- hydroxylated monoclinic ZrO2(-111), with 4.5 bridging OH per nm², Zr atom (in C5H5Zr; bonded to 5 C, and to 3 O of the surface) of the adsorbed product of the step O-H* + (O)2Zr(C5H5)(NMe2)* → (O)3Zr(C5H5)* + HNMe2 (earlier: ZrCp(NMe2)3 binds at O-H and loses NMe2 as HNMe2, then the grafted group loses NMe2 as HNMe2 to another O-H), coverage 0.75 per nm²: r2SCAN ΔSCF on r2SCAN+rVV10 geometries (remark: not checked against measurements; the product may have lower forms; less sure for a transition metal in a compound) Zr 3d5/2 BE shift relative to Zr with 3 N and 5 C neighbors in free ZrCp(NMe2)3 molecules 0.41 eV, initial-state part of the Zr 3d5/2 shift (relative to Zr bonded to 3 N and 5 C in gaseous ZrCp(NMe2)3) 1.06 eV, final-state (screening) part of the Zr 3d5/2 shift (relative to Zr bonded to 3 N and 5 C in gaseous ZrCp(NMe2)3) -0.65 eV